With r²SCAN with HSE06 band edges, we obtain for BP (001) with a ZrCr2 overlayer (remark: this method failed its lab check) an electron barrier of 0.90 eV and a hole barrier of 1.04 eV.
With r²SCAN+rVV10, we obtain for the interface between W (110) and BeAl2O4 (101) (remark: this method failed a lab check: a work of adhesion's change between two substrates) a work of separation of 2.14 J/m², a work of adhesion (at most twice the metal's surface energy) of 2.14 J/m² and a contact angle of 117 degrees.